DFT results

formula & symmetry & system & method & remark & result \\
\hline
AlB$_2$N$_3$ & Cm, no. 8 & uniaxially strained by -1% along [100] & r2SCAN+rVV10 & - & lowest optical phonon at the zone centre (negative if imaginary) 157.0 cm⁻¹; mean lattice thermal conductivity at 300 K 196.7 W/(m K); mean lattice thermal conductivity at 300 K with a single isotope of each element 206.2 W/(m K) \\
SiPtO$_4$ & Cmmm, no. 65 & - & PBEsol & - & lowest optical phonon at the zone centre (negative if imaginary) 62.94 cm⁻¹ \\
LiSr$_2$LaSe$_4$ & P2/m, no. 10 & - & PET-OMat-S (machine-learned potential) & - & lowest optical phonon at the zone centre (negative if imaginary) -60.90 cm⁻¹ \\
Sn2Ge5C & R3m & - & GFN1-xTB (tight binding) & - & lowest optical phonon at the zone centre (negative if imaginary) 11.48 cm⁻¹ \\
TaTi4Al5 & P4/mmm & - & SevenNet-0 (machine-learned potential) & - & lowest optical phonon at the zone centre (negative if imaginary) 47.49 cm⁻¹ \\
Hg$_4$Se$_3$Te & R3m, no. 160 & under biaxial strain of +2.4% in the (11-20) plane, other dimensions fixed & Stillinger-Weber (force field) & - & lowest optical phonon at the zone centre (negative if imaginary) 28.78 cm⁻¹ \\
Be$_3$ZnS$_2$Se$_2$ & R3m, no. 160 & - & PET-OMAD-S (machine-learned potential) & - & lowest optical phonon at the zone centre (negative if imaginary) 61.05 cm⁻¹ \\
HfScB$_4$ & P6/mmm, no. 191 & - & PET-OMAD-S (machine-learned potential) & - & lowest optical phonon at the zone centre (negative if imaginary) 210.1 cm⁻¹ \\
RbZnSb & P6$_3$/mmc, no. 194 & - & r2SCAN & - & lowest optical phonon at the zone centre (negative if imaginary) 37.39 cm⁻¹; mean lattice thermal conductivity at 300 K 2.899 W/(m K); lattice thermal conductivity across the c axis at 300 K 3.720 W/(m K); lattice thermal conductivity along the c axis at 300 K 1.257 W/(m K); mean lattice thermal conductivity at 300 K with a single isotope of each element 2.963 W/(m K) \\
CaCoMnGe2 & I-4m2 & +1.5% biaxial strain in the (001) plane & PET-OMat-S (machine-learned potential) & - & lowest optical phonon at the zone centre (negative if imaginary) 102.9 cm⁻¹ \\
LiSrAs & P4/nmm & - & HSE06 & - & lowest optical phonon at the zone centre (negative if imaginary) 91.48 cm⁻¹ \\
Mg$_5$S$_4$Te & I-4m2, no. 119 & - & PBE0-1/3 & - & lowest optical phonon at the zone centre (negative if imaginary) 54.05 cm⁻¹ \\
platinum monosulfide (PtS) & P4$_2$/mmc, no. 131 & -2.4% isotropic strain within the (110) plane & GFN1-xTB (tight binding) & doubtful: it relaxed to a cell whose proportions differ from the given one's by over 8% & lowest optical phonon at the zone centre (negative if imaginary) 75.78 cm⁻¹ \\
Heusler ScCo$_2$Sn & - & pressure: 15 GPa & HISS & doubtful & lowest optical phonon at the zone centre (negative if imaginary) 190.2 cm⁻¹ \\
Cd3Hg2S4Te & Imm2 & at 1 GPa & N12 & - & lowest optical phonon at the zone centre (negative if imaginary) 25.41 cm⁻¹ \\
SeO2 & P42/mbc & -3% biaxial strain in the (001) plane & LDA & - & lowest optical phonon at the zone centre (negative if imaginary) -74.67 cm⁻¹ \\
ZrPtGa & P63/mmc & -0.75% uniaxial strain along [11-20] & r2SCAN & - & lowest optical phonon at the zone centre (negative if imaginary) 37.50 cm⁻¹ \\
NbAuAl & I4mm, no. 107 & - & PBEsol & - & lowest optical phonon at the zone centre (negative if imaginary) 114.6 cm⁻¹; resistivity from phonons at 300 K (in the basal plane) 35.35 μΩ cm; resistivity from phonons at 300 K (along c) 82.29 μΩ cm; electron-phonon coupling constant λ 0.768; electrons' mean free path at 300 K 4.007 nm \\
Sc$_4$RuIr$_3$ & I4/mmm, no. 139 & - & PBEsol & - & lowest optical phonon at the zone centre (negative if imaginary) 122.2 cm⁻¹; resistivity from phonons at 300 K (in the basal plane) 3.164 μΩ cm; resistivity from phonons at 300 K (along c) 3.037 μΩ cm; electron-phonon coupling constant λ 0.080; electrons' mean free path at 300 K 48.86 nm \\
BaPt$_4$Ga & F-43m, no. 216 & - & PET-OMat-S (machine-learned potential) & - & lowest optical phonon at the zone centre (negative if imaginary) 22.70 cm⁻¹ \\
Ba$_2$Fe$_2$OS$_2$F$_2$ & I4/mmm, no. 139 & - & r2SCAN & - & lowest optical phonon at the zone centre (negative if imaginary) 72.23 cm⁻¹ \\
SrSnN$_2$ & I-42d, no. 122 & - & HSE06 & - & lowest optical phonon at the zone centre (negative if imaginary) 109.6 cm⁻¹ \\
MgCdO$_2$ & Pmmn, no. 59 & - & r2SCAN & - & lowest optical phonon at the zone centre (negative if imaginary) 97.24 cm⁻¹; mean lattice thermal conductivity at 300 K 6.711 W/(m K); mean lattice thermal conductivity at 300 K with a single isotope of each element 6.770 W/(m K) \\
RhAuSn2 & P-3m1 & - & PBEsol & - & lowest optical phonon at the zone centre (negative if imaginary) 84.22 cm⁻¹; resistivity from phonons at 300 K (in the basal plane) 9.253 μΩ cm; resistivity from phonons at 300 K (along c) 22.85 μΩ cm; electron-phonon coupling constant λ 0.432; electrons' mean free path at 300 K 9.375 nm \\